DFT results

- atomic H adsorbed on Si-terminated tetragonal MoSi2(112) precovered with 4.0 N(CH3)2 per nm², supercell area of 1.24 nm²: rev-vdW-DF2 shortest adsorbate-to-substrate H–Si bond distance 1.52 Å